In5Ru4Fe in #123 by SevenNet-l3i5 (machine-learned potential) → compression modulus 154 GPa
WNbSe4 in #8 by rev-vdW-DF2 → V/N 21.0 Å³ per atom
CrMgF5 in #15, 90° spin spiral by DFT (LDA) → largest atomic spin magnetic moment 2.662 μ_B, relative energy (ferromagnetic start = 0) 1.926 meV per Cr atom
GaMo in #141 by LDA (VWN) → DOS near EF (about ±0.2 eV) 0.639 states/eV per atom
thiourea phase I (CH4N2S) by r²SCAN+D3(BJ)-ATM+SOC → harmonic average of the effective mass of holes over crystal directions 1.609 m₀
V2Ni12Si7 in P-3 by DFT-PBEsol → E_f -0.53 eV/atom
Ba2Ca2LiZn in Amm2 by DFT (r2SCAN) → V/N 41.1 Å³ per atom
2H-NiSrO3 by GW (G₀W₀@HSE06) → lowest photon energy hν with α ≥ 10 μm⁻¹ 4.427 eV, R at 589 nm 16.40 %, RI at 589 nm 2.361, Im(ñ) at 589 nm 0.000, RI at 193 nm 1.177, Im(ñ) at 193 nm 1.449
Nb7Ta in #139 by DFT (r2SCAN) → compression modulus 179 GPa
ZnRu2Nb in #225 by hybrid DFT (HSE06) → V/N 14.4 Å³ per atom
Al4Co3Ir in #123 by DFT-PBEsol → DOS near EF (about ±0.2 eV) 0.466 states/eV per atom, G_VRH 119.0 GPa, Hill Young's modulus EH 299.4 GPa, elastic stiffness coefficient c11 317.2 GPa, elastic stiffness coefficient c12 165.6 GPa, elastic stiffness coefficient c13 136.6 GPa
W2S3Se in R3m, -3.6% biaxial strain in the (0001) plane, other dimensions held by rVV10 → E(ε) − E(0) 44.46 meV per atom, mean in-plane stress (negative in compression) -11.12 GPa